| crystal | space group | functional | density [g/cc] | ΔE vs. competing phases [meV per atom] | crystal binding energy relative to isolated atoms [eV/atom] |
|---|---|---|---|---|---|
| rhombohedral LiMgH$_{3}$ | R3c, no. 161 | r²SCAN | 1.22 | 9 | 2.40 |